Q: What does HSE06 give for the Sb–vacancy pair (E center) in Si (charge -2, spin 1/2, about D3d symmetry, nucleus: Si with 4 Si at 2.36 to 2.37 Å, 6.06 Å from the atom with the most spin, mean of 6 alike) (remark: probably depends on the cell's size; sensitive to the k-mesh; the isotropic part lacks core polarization)?
A: The smallest-magnitude principal value of the ²⁹Si hyperfine tensor is -6.81 MHz, the intermediate-magnitude principal value of the ²⁹Si hyperfine tensor is -6.83 MHz and the ²⁹Si HF tensor principal value A$_{ii}$ (largest in magnitude) is -9.42 MHz.